[r2SCAN meta-GGA] K2NaVO8 in No. 121: formation energy per atom = -1.4 eV per atom
[HSE06 hybrid DFT] PtNi5 in No. 187, -1.5% equibiaxial strain in (0001) (remark: doubtful): mean in-plane normal stress in the tension-positive convention = -1.187 GPa